Task: estimate the transition-state theory on HSE06-D3(BJ)//r2SCAN+rVV10 result for the etch step (*Si)(*SiH)2SiH + CF2(g) → (*Si)(*SiH)SiH-CF2-*SiH (CF2 inserting into the Si-Si chain bond) on Si(110) surface with each topmost Si atom bonded to one H atom (1.25 nm² cell) (remark: r2SCAN+rVV10 missed its lab check on barriers).
Answer: log10 of the rate of crossing the barrier in s⁻¹ (from the gas at 1 Torr, per free site, 25 °C) -6.6, log10 of the rate of crossing the barrier in s⁻¹ (from the gas at 1 Torr, per free site, 250 °C) -3.3, log10 of the rate of crossing the barrier in s⁻¹ (from the gas at 1 Torr, per free site, 600 °C) -1.3 and log10 of the rate constant of crossing the barrier in s⁻¹ (from the adsorbed state, 25 °C) 1.9

Task: estimate the transition-state theory on HSE06-D3(BJ)//r2SCAN+rVV10 result for the etch step (*O)Si(OH)3 + H2O(g) → *OH + Si(OH)4(g) (H2O breaking the last Si-O back bond, with a neighbouring group of the surface as the proton's relay; once the site has reacted with 2 H2O) on α-cristobalite SiO₂(101) at a single-silanol coverage of 4.9 groups/nm² (1.63 nm² cell) (remark: r2SCAN+rVV10 missed its lab check on barriers).
Answer: log10 of the rate of crossing the barrier in s⁻¹ (from the gas at 1 Torr, per free site, 25 °C) -16.1, log10 of the rate of crossing the barrier in s⁻¹ (from the gas at 1 Torr, per free site, 250 °C) -8.9, log10 of the rate of crossing the barrier in s⁻¹ (from the gas at 1 Torr, per free site, 600 °C) -5.0, log10 of the rate constant of crossing the barrier in s⁻¹ (from the adsorbed state, 25 °C) -15.9, log10 of the rate constant of crossing the barrier in s⁻¹ (from the adsorbed state, 250 °C) -4.0 and log10 of the rate constant of crossing the barrier in s⁻¹ (from the adsorbed state, 600 °C) 2.3